| formula | space group | theory | result |
|---|---|---|---|
| Cu1 Sc1 Te2 | P3m1 | DFT-HSE06 | calculated least direct gap 1.47 eV; calculated band gap with spin-orbit coupling 0.57 eV; calculated least direct gap with spin-orbit coupling 1.20 eV |
| Am1 Ce1 O6 Ra2 | Fm-3m | DFT-HSE06 | calculated least direct gap 2.68 eV |
| Br4 Ce1 Tl1 | C2/c | DFT-HSE06 | calculated least direct gap 4.27 eV |
| Cd1 Mg5 S6 | C2/m | GW (G₀W₀@r²SCAN) | calculated least direct gap 3.77 eV; quasiparticle weight at valence top 0.78; quasiparticle weight at conduction bottom 0.81; calculated band gap with spin-orbit coupling 3.74 eV; calculated least direct gap with spin-orbit coupling 3.77 eV |
| Na3TiCl6 | P21/c | DFT-HSE06 | calculated least direct gap 2.79 eV |
| Be1 Ga2 La2 O7 | P-42₁m | DFT-HSE06 | calculated least direct gap 5.50 eV; calculated band gap with spin-orbit coupling 5.48 eV |
| Ag1 Nb1 Rb2 Se4 | Fddd | DFT-HSE06 | calculated least direct gap 2.65 eV; calculated band gap with spin-orbit coupling 2.59 eV |
| As3 La1 Sr3 | P2₁3 | DFT-HSE06 | calculated least direct gap 1.65 eV; calculated band gap with spin-orbit coupling 1.57 eV |